Calculated properties

Mo-Fe-Ni compound MoFeNi2 (#139) by DFT-r2SCAN -> enthalpy of formation 0.06 eV per atom
Cu3Mn4ThO12 (copper manganese thorium oxide) (#204) by r²SCAN+U -> enthalpy of formation -1.96 eV per atom
Pt-Cu-Zn compound PtCu2Zn (#59) by DFT-r2SCAN -> enthalpy of formation -0.28 eV per atom
CaZnInBr5 (calcium zinc indium bromide) (#15) by r²SCAN+rVV10 -> enthalpy of formation -1.39 eV per atom
ordered Hf2.5Ti2.5Ge3 (#38) by DFT-r2SCAN -> enthalpy of formation -0.80 eV per atom
Ca2ThH8 (Immm) by DFT-r2SCAN -> enthalpy of formation -0.64 eV per atom
La3In3Al2 (Cmcm) by DFT-r2SCAN -> enthalpy of formation -0.60 eV per atom
V2Ru5Ge (vanadium ruthenium germanide) (#55) by DFT-r2SCAN -> enthalpy of formation -0.29 eV per atom
KAu2AsS4 (#23) by r²SCAN+rVV10 -> enthalpy of formation -0.39 eV per atom
Rb2MgNpS4 (rubidium magnesium neptunium sulfide) (#10) by r²SCAN+rVV10 -> enthalpy of formation -1.70 eV per atom
Sc2Cu2Ge3 (scandium copper germanide) (#63) by DFT-r2SCAN -> enthalpy of formation -0.57 eV per atom
TaNb2Si6 (tantalum niobium silicide) (#21) by DFT-r2SCAN -> enthalpy of formation -0.51 eV per atom
Sc4V2Ge3C3 (#15) by DFT-r2SCAN -> enthalpy of formation -0.74 eV per atom
La2PtSi2 (lanthanum platinum silicide) (#12) by DFT-r2SCAN -> enthalpy of formation -1.06 eV per atom
Al2Te2Se (#44) by r²SCAN+rVV10 -> enthalpy of formation -0.67 eV per atom
Sr-Pd-Au compound Sr2Pd15Au2 (#166) by DFT-r2SCAN -> enthalpy of formation -0.25 eV per atom
Ti-Ta-Cr compound TiTaCr (#38) by DFT-r2SCAN -> enthalpy of formation 0.09 eV per atom
RbTmBr4 (rubidium thulium bromide) (#15) by r²SCAN+rVV10 -> enthalpy of formation -2.06 eV per atom
Ba6AsTe2Cl3 (#12) by r²SCAN+rVV10 -> enthalpy of formation -2.12 eV per atom
SnAs3 (R-3m) by DFT-r2SCAN -> enthalpy of formation -0.04 eV per atom
SnSbP (#12) by r²SCAN+rVV10 -> enthalpy of formation 0.05 eV per atom
Sr2AgPbCl8 (strontium silver lead chloride) (#2) by r²SCAN+rVV10 -> enthalpy of formation -1.92 eV per atom
Sr-Pt-Ag-Sn compound Sr2Pt4AgSn3 (#115) by DFT-r2SCAN -> enthalpy of formation -0.75 eV per atom
Ti4AsN2 (#63) by DFT-r2SCAN -> enthalpy of formation -1.49 eV per atom
C8H20AuClN4O2 (#15) by r²SCAN+rVV10 -> enthalpy of formation -0.28 eV per atom
Ba3CaCo2O8 (barium calcium cobalt oxide) (#164) by r²SCAN+U -> enthalpy of formation -2.27 eV per atom
V3Cl8 (vanadium chloride) (#12) by r²SCAN+U+rVV10 -> enthalpy of formation -1.52 eV per atom
Li2UTi2Se6 (lithium uranium titanium selenide) (#12) by DFT-r2SCAN -> enthalpy of formation -1.43 eV per atom
Ti6MnGe2 (titanium manganese germanide) (#189) by DFT-r2SCAN -> enthalpy of formation -0.42 eV per atom
Cs2TlRhBr6 (cesium thallium rhodium bromide) (#225) by r²SCAN+rVV10 -> enthalpy of formation -1.26 eV per atom
Fr4CdAs2 (francium cadmium arsenide) (#166) by r²SCAN+rVV10 -> enthalpy of formation -0.49 eV per atom
Na3AuIn2 (Fd-3m) by DFT-r2SCAN -> enthalpy of formation -0.30 eV per atom